DFT results

1. Al2S2Se in C2/m: rev-vdW-DF2 volume 21.2 Å³ per atom
2. MgCd4Se2Te3 in Cm, neutral Te-on-Cd antisite (site 4 of 4), 30-atom cell: LDA (remark: doubtful) calculated widest gap near the Fermi level 0.570 eV
3. MoWSSe3, sheet: HSE06 (remark: doubtful) ionization potential 5.96 eV
4. Al3Zn4AgBa2 in P-4m2, Cd_Ag, 1 out of 4: r2SCAN+rVV10 density of states within about 0.4 eV of the Fermi level 0.495 states/eV per atom
5. VTi2Zr2C5 in R-3m, neutral antisite vanadium on the titanium sublattice, 40-atom cell, μ_i = μ_i(pure element): HSE06 (remark: doubtful: it includes the strain energy of another functional's geometry) defect formation energy 1.20 eV
6. Ba3NiO4 in R-3c: r2SCAN net moment 0.25 μB per atom
7. InPd8 in I4/mmm, (110) surface, film 17.6 angstroms in thickness: HSE06 work function 5.02 eV
8. PbSnS2, (10-10) film, about 8 Å thick ({211} on the underlying cubic axes): N12-SX calculated smallest direct gap 0.874 eV